DFT results

Crystal  Symmetry  Method  Result
bismuth indium tantalum oxide (Bi₃InTa₁₂O₃₆)  Cm  r2SCANh  calculated band gap with SOC 3.98 eV; ρ_calc 8.82 g/cm3; formation energy with respect to competing phases 32 meV per atom
PbGa24Si7C8N24  Cm  r2SCANh  calculated band gap with SOC 3.44 eV; ρ_calc 5.82 g/cm3; formation energy with respect to competing phases 110 meV per atom
Bi₈In₃Nb₄SbO₂₈  P2/m  HSE06  calculated band gap with SOC 1.25 eV; ρ_calc 7.95 g/cm3
strontium hafnium tin oxide (Sr₂₄HfSn₃O₃₂)  Pm3̄m  r2SCANh  calculated band gap with SOC 3.96 eV; ρ_calc 5.06 g/cm3; formation energy with respect to competing phases 29 meV per atom